DFT results

Calculations on the IrClF5···TiCl3F product complex formed by gas-phase ligand exchange between IrF6 and TiCl4 (quartet state) with ωB97X-D3(BJ) yield an entropy difference ΔS vs. free reactants (298 K, 1 bar) of -141.7 J/(mol K), a fluorine–titanium interatomic distance for the additional bond joining the reactants of 2.15 Å, a F-Ti Mayer bond order (extra bond between the reactants) of 0.30, a Hirshfeld charge of the first reactant fragment of -0.25 e and a net spin population on the first reactant fragment of 1.93.
With ωB97X-D3(BJ) (ωB97X-V for some structures), we obtain for the reactant complex of the gas-phase ligand exchange Ni(tmeda)Cl2 + Si2H6 → NiH(tmeda)Cl + SiH3SiH2Cl (triplet; tmeda: tetramethylethylenediamine) an entropy difference ΔS vs. free reactants (298 K, 1 bar) of -153.8 J/(mol K).
Calculations on the pre-reactive complex of MoOF4 and N2H4 in their gas-phase addition to form Mo(NH2NH)(OH)F4 (singlet spin state) with ωB97X-D3(BJ) yield an entropy difference ΔS vs. free reactants (298 K, 1 bar) of -151.6 J/(mol K) and a Hirshfeld charge of the first reactant fragment of -0.28 e.
Calculations on the pre-reaction complex of the gas-phase ligand exchange Rh(CH2CHCH2)(CO)2 + BH3 → RhH(CO)2 + BH2CH2CHCH2 (singlet spin state) with ωB97X-D3(BJ) yield an entropy difference ΔS vs. free reactants (298 K, 1 bar) of -143.4 J/(mol K), a rhodium–boron interatomic distance for the additional bond joining the reactants of 2.41 Å, a Rh-B Mayer bond order (extra bond between the reactants) of 0.38 and a Hirshfeld charge of the first reactant fragment of 0.32 e.
Calculations on an intermediate in the gas-phase exchange of ligands between TaF5 and AlI3 to give TaF4I and AlFI2 (singlet state, old and new bonds both present) with ωB97X-D3(BJ) yield an entropy difference ΔS vs. free reactants (298 K, 1 bar) of -169.3 J/(mol K) and a Hirshfeld charge of the first reactant fragment of -0.05 e.
With ωB97X-D3(BJ), we obtain for an intermediate in the gas-phase exchange of ligands between RuF5 and AlCl3 to give RuClF4 and AlCl2F (quartet, with both the old and the new bonds, off the path) (remark: spin-contaminated) an entropy difference ΔS vs. free reactants (298 K, 1 bar) of -173.4 J/(mol K), a Hirshfeld charge of the first reactant fragment of -0.02 e and a net spin population on the first reactant fragment of 2.96.
Calculations on the reactant complex of the gas-phase oxidative addition Ru(chd)(CO)2 + H2O → RuH(chd)(OH)(CO)2 (singlet; chd: 1,3-cyclohexadiene) with ωB97X-D3(BJ) yield an entropy difference ΔS vs. free reactants (298 K, 1 bar) of -136.4 J/(mol K) and a Hirshfeld charge of the first reactant fragment of -0.16 e.
With ωB97X-D3(BJ), we obtain for the reactant complex of the gas-phase ligand exchange NbI5 + SiH3N(CH3)2 → Nb(N(CH3)2)I4 + SiH3I (singlet) an entropy difference ΔS vs. free reactants (298 K, 1 bar) of -204.7 J/(mol K) and a Hirshfeld charge of the first reactant fragment of -0.06 e.